Task: estimate the r²SCAN+SOC result for C3H4N8O4 in P-1, #2.
Answer: valence spin splitting 0.00 meV, valence spin splitting coefficient α 0.00 eV Å, conduction spin splitting 0.00 meV and conduction spin splitting coefficient α 0.00 eV Å

Q: What does r²SCAN+SOC give for ilmenite AgSbO3?
A: The valence spin splitting is 0.00 meV, the valence spin splitting coefficient α is 0.00 eV Å, the conduction spin splitting is 0.00 meV and the conduction spin splitting coefficient α is 0.00 eV Å.

Q: What does r²SCAN+SOC give for CeS2Cl2 in C2/m, #12?
A: The valence spin splitting is 0.00 meV, the valence spin splitting coefficient α is 0.00 eV Å, the conduction spin splitting is 0.00 meV and the conduction spin splitting coefficient α is 0.00 eV Å.

Q: What does r²SCAN+SOC give for Tl5BrF4 in C2/m, #12?
A: The valence spin splitting is 0.00 meV, the valence spin splitting coefficient α is 0.00 eV Å, the conduction spin splitting is 0.00 meV and the conduction spin splitting coefficient α is 0.00 eV Å.

Task: estimate the r²SCAN+SOC result for Zn2PdO4 in Imma, #74.
Answer: valence spin splitting 0.00 meV, valence spin splitting coefficient α 0.00 eV Å, conduction spin splitting 0.00 meV and conduction spin splitting coefficient α 0.00 eV Å

Q: What does r²SCAN+SOC give for BaCu2S2 in Pnma, #62?
A: The valence spin splitting is 0.00 meV, the valence spin splitting coefficient α is 0.00 eV Å, the conduction spin splitting is 0.00 meV and the conduction spin splitting coefficient α is 0.00 eV Å.

Q: What does r²SCAN+SOC give for KAgZrF6 in P312, #149?
A: The valence spin splitting is 0.00 meV and the conduction spin splitting is 0.00 meV.

Q: What does r²SCAN+SOC give for Rb2PtC2 in P-3m1, #164?
A: The valence spin splitting is 0.00 meV, the valence spin splitting coefficient α is 0.00 eV Å, the conduction spin splitting is 0.00 meV and the conduction spin splitting coefficient α is 0.00 eV Å.

Q: What does r²SCAN+SOC give for Sr2PaNpO8 in P2/m, #10?
A: The valence spin splitting is 0.00 meV, the valence spin splitting coefficient α is 0.00 eV Å, the conduction spin splitting is 0.00 meV and the conduction spin splitting coefficient α is 0.00 eV Å.

Task: estimate the r²SCAN+SOC result for TlLuSe2 in R-3m, #166.
Answer: valence spin splitting 0.00 meV, valence spin splitting coefficient α 0.00 eV Å, conduction spin splitting 0.00 meV and conduction spin splitting coefficient α 0.00 eV Å

Task: estimate the r²SCAN+SOC result for ordered Ba0.5Sr0.5Si2 in Pnma, #62.
Answer: valence spin splitting 0.00 meV, valence spin splitting coefficient α 0.00 eV Å, conduction spin splitting 0.00 meV and conduction spin splitting coefficient α 0.00 eV Å

Task: estimate the r²SCAN+SOC result for C12H12N2O5S in P-1, #2.
Answer: valence spin splitting 0.00 meV, valence spin splitting coefficient α 0.00 eV Å, conduction spin splitting 0.00 meV and conduction spin splitting coefficient α 0.00 eV Å

Q: What does r²SCAN+SOC give for InSb2S4Cl in C2/m?
A: The valence spin splitting is 0.00 meV, the valence spin splitting coefficient α is 0.00 eV Å, the conduction spin splitting is 0.00 meV and the conduction spin splitting coefficient α is 0.00 eV Å.

Q: What does r²SCAN+SOC give for Rb2Tl2CdBr6 in C2/m?
A: The valence spin splitting is 0.00 meV, the valence spin splitting coefficient α is 0.00 eV Å, the conduction spin splitting is 0.00 meV and the conduction spin splitting coefficient α is 0.00 eV Å.

Task: estimate the r²SCAN+SOC result for Li2AgPO4 in I-42m.
Answer: valence spin splitting 54 meV and conduction spin splitting 0.00 meV

Q: What does r²SCAN+SOC give for β-K2SO4-type Rb2MoO4?
A: The valence spin splitting is 0.00 meV, the valence spin splitting coefficient α is 0.00 eV Å, the conduction spin splitting is 0.00 meV and the conduction spin splitting coefficient α is 0.00 eV Å.

Task: estimate the r²SCAN+SOC result for C9H8N2S in P43, #78.
Answer: valence spin splitting 1 meV and conduction spin splitting 0.00 meV

Task: estimate the r²SCAN+SOC result for La3YN4 in P2/c, #13.
Answer: valence spin splitting 0.00 meV, valence spin splitting coefficient α 0.00 eV Å, conduction spin splitting 0.00 meV and conduction spin splitting coefficient α 0.00 eV Å

Task: estimate the r²SCAN+SOC result for BaAu2O4 in I41/a.
Answer: valence spin splitting 0.00 meV, valence spin splitting coefficient α 0.00 eV Å, conduction spin splitting 0.00 meV and conduction spin splitting coefficient α 0.00 eV Å

Task: estimate the r²SCAN+SOC result for Mg4P6ON12 in I-43m, #217.
Answer: valence spin splitting 0.00 meV and conduction spin splitting 0.00 meV

Q: What does r²SCAN+SOC give for Ba5Ge2N6 in C2/c?
A: The valence spin splitting is 0.00 meV, the valence spin splitting coefficient α is 0.00 eV Å, the conduction spin splitting is 0.00 meV and the conduction spin splitting coefficient α is 0.00 eV Å.

Task: estimate the r²SCAN+SOC result for FrMgGaF6 in Imma.
Answer: valence spin splitting 0.00 meV, valence spin splitting coefficient α 0.00 eV Å, conduction spin splitting 0.00 meV and conduction spin splitting coefficient α 0.00 eV Å

Q: What does r²SCAN+SOC give for Mg2IrH5 in I4mm, #107?
A: The valence spin splitting is 41 meV, the valence spin splitting coefficient α is 0.48 eV Å and the conduction spin splitting is 0.00 meV.

Q: What does r²SCAN+SOC give for NaTi2V3O12 in R-3c, #167?
A: The valence spin splitting is 0.00 meV, the valence spin splitting coefficient α is 0.00 eV Å, the conduction spin splitting is 0.00 meV and the conduction spin splitting coefficient α is 0.00 eV Å.